First-principles data

[DFT-LDA] GaIn₂Sb₃ (I-4m2, #119): V/N = 31 Å³/atom